Computed values

Within r2SCAN-D4/SMD//B3LYP-D4, the process SiH2F2 + H2O2 → H2O + SiHF2(OH) in the aqueous phase (undissociated molecules at 1 mol/L in pure water, no explicit solvent) (remark: checked against only a few measurements) is found to have a reaction free energy at 25 °C of -452.2 kJ mol⁻¹.

chlorine replacing nickel at a Σ9 (221)/[1-10] symmetrical tilt grain boundary in NiAl with the CsCl structure (1.35 solute atoms per nm²) was studied in r2SCAN (remark: not checked against measurements; a lower structure may exist), where its minimum E_seg with respect to an equivalent bulk NiAl site (negative if bound) equals -1.26 eV.

Within B2GP-PLYP-D3(BJ)//ωB97X-D3(BJ), the ionizing electron–SnH3(NH2) collision producing SnH3 + NH2⁺ + 2e in the gas phase (remark: not checked against measurements) is found to have a thermodynamic threshold energy at 0 K of 14.19 eV.

Within r2SCAN, an In atom (bonded to 5 O; 3.86 Å from the defect) at interstitial H (charge -1; as a hydroxyl; nearest metals Ga at 2.3 Å, Zn at 2.4 Å, In at 2.6 Å, Zn at 2.9 Å and In at 3.0 Å) in reduced-density amorphous InGaZnO4 (ρ = 4.75 g cm⁻³) (remark: not checked against measurements; a learned potential made the glass; metals trap two of the electrons, and in HSE06 such forms are almost never as stable as charge +1; without the cell's charged background, about 0.2 eV higher per unit of positive charge; with the core hole its sign may differ) is found to have an In 1s XPS binding energy shift (initial-state approximation) referenced to the mean of all In sites in the defect-free film of 0.65 eV and an initial-state indium 1s core-electron binding energy minus that of the same atom without the defect of -0.06 eV.

Pbca-phase ZrO2:Y (Y on 6.25% of cation sites) with compensating vacancies on 1.56% and further uncompensated vacancies on 3.12% of O sites (stress-free, one quasi-random Zr30Y2O61 cell) was studied in r2SCAN+rVV10, where its cell volume per cation equals 33.81 Å3.

Within LAK, kingstonite (Rh3S4) (r2SCAN structure, axes c < a < b) is found to have a ⟨v_F⟩ of 2.64 ×10⁵ m/s.

Within optB88-vdW//rev-vdW-DF2, the reaction 1/2 [NiCl2]2(g) + Si3H8(g) → NiSi2(s) + SiCl2(g) + 4 H2(g) (remark: this method missed its lab check, putting depositions too far uphill) is found to have an electronic energy change of the reaction, ΔE of -2.31 eV, a reaction free energy ΔG(T = 200 °C, p_i = 1 bar for each gas) of -4.10 eV, a reaction free energy ΔG(T = 300 °C, p_i = 1 bar for each gas) of -4.43 eV and a reaction free energy ΔG(T = 400 °C, p_i = 1 bar for each gas) of -4.76 eV.

Interstitial H next to interstitial O in α-quartz SiO2 [P3221] (in its lowest form at each charge) was studied in HSEsol (remark: not checked against measurements), where its charge-state transition level (+/0) referenced to the VBM equals 2.35 eV, its dε(+1/0)/dP, referenced to the VBM equals 65 meV/GPa and its pressure derivative of the (+1/0) level depth below the conduction-band minimum equals 39 meV/GPa.

Within PBEsol ΔSCF on r2SCAN+rVV10 geometries, a C atom (bonded to H and 2 C, and to Ru of the surface; one of 4 alike) of intact adsorbed HfCp(NMe2)3 on clean RuAl(110) (coverage 1.00 per nm²) (remark: not checked against measurements; partly dissociated, with a bond stretched by over 18%; at best metastable, as a reacted form is lower) is found to have a core-level C 1s binding-energy shift (relative to C bonded to H, 2 C and Hf in gaseous HfCp(NMe2)3, after adding the adsorbate-free surface's work function) of -1.18 eV.

Within r2SCAN molecular dynamics, one impact of a neutral 25 eV F atom on bare Mo(110) slab (incident along the normal, on a line that passes 0.87 Å from Mo at the top and 0.84 Å from Mo 2.1 Å below the top, slab at 0 K, depths below the host's highest atom, negative above it) (remark: one trajectory, not a mean) is found to have a projectile nearest-neighbour distance after 0.5 fs of 3.04 Å, a projectile nearest-neighbour distance after 4.3 fs of 2.44 Å, a projectile nearest-neighbour distance after 7.9 fs of 1.86 Å, a projectile nearest-neighbour distance after 11.8 fs of 1.36 Å, a projectile nearest-neighbour distance after 13.2 fs of 1.29 Å and a projectile nearest-neighbour distance after 17 fs of 1.57 Å.

Within PBEsol + Landauer transport, C at the (10-13)[1-210] symmetric tilt boundary in hexagonal close-packed Ru (interstitial, 4.5 solute atoms per nm²) (remark: the same calculation in r2SCAN missed its lab check on pure metals' clean boundaries; may not be converged) is found to have a RA_doped − RA_clean of 0.062 fΩ m², a specific resistance (resistance × area) of 0.382 fΩ m², a mean electron reflectance of 40.0 % and an area-normalized Landauer conductance of 1.048 ×10¹⁵ S/m².

gaseous VOF (name: fluorooxovanadium) was studied in PBE0-D3(BJ)//ωB97X-D3(BJ) (remark: the singlet is spin-contaminated, so the true gap is probably about twice this), where its singlet–triplet electronic energy gap (E_S − E_T) equals 0.33 eV.

Within transition-state theory on ωB97M-V//r2SCAN+rVV10, the reaction O-H* + HfCp(OMe)3 → O-Hf(C5H5)(OMe)2* + MeOH (HfCp(OMe)3 = (cyclopentadienyl)trimethoxohafnium) on amorphous TiO2 with 4.1 OH per 100 Å² of surface (1.46 nm² cell, gas at 10 Pa) (remark: not checked against measurements; one patch of a glass that a learned potential made; with estimated vibrations) is found to have an Arrhenius activation energy of the gaseous product's desorption step, 250 °C of 1.39 eV and a log10 k in s⁻¹ for the product desorption step at 250 °C of 5.0.

Within r2SCAN+rVV10, the reaction Si-N + NH3 → Si-NH2 + H-N of one molecule with one Si-N bond in amorphous Si4O5N2 network (at one 1.81 Å bond picked for a low transition state, with the attacked Si bonded to 2 O and 2 N, and the leaving N to 3 Si at angles of 86° and 150° to the bond, in the product) (remark: a learned potential made the glass) is found to have a Bader atomic charge Q of the attacked silicon centre of 3.19 e, a net Bader charge on the departing N of -1.99 e, a net Bader charge on the reacting molecule's N of -1.63 e and a partial charge (Bader) on the transferred H of 0.45 e.

the dissociation step *(CH3)2NNH2 → *N(CH3)2 + *NH2 on F/Ir(111) with 11.6 F atoms per nm² already on the surface (1.03 nm² cell) was studied in optB88-vdW//rev-vdW-DF2 (remark: the same calculation in rev-vdW-DF2 missed its lab check on clean surfaces' barriers; any barrier to entering the layer is left out), where its transition-state energy relative to the gas-phase reactant equals -3.23 eV.

Within HSE06 ΔSCF on r2SCAN+rVV10 geometries, a C atom (bonded to H, O and C, and to N of the surface) of intact adsorbed MeCHO on amorphous Si3N4 slab terminated by NH2 (4.3 nm⁻²) and NH (4.3 nm⁻²) (coverage 0.86 per nm²) (remark: its lab check passed, but had no case like this; one small patch, and a learned potential made the glass; the surface is metastable, as it has a lower form; at best metastable, as a reacted form is lower) is found to have a C 1s core ionization energy (relative to the vacuum level of the surface with no adsorbate, calibrated using one experimental peak) of 291.18 eV.